First-principles data

r²SCAN gives PtScSi [Pnma, #62] a rms displacement at 298 K (Si, a) of 0.087 Å, a rms displacement at 298 K (Si, b) of 0.067 Å and a rms displacement at 298 K (Si, c) of 0.069 Å.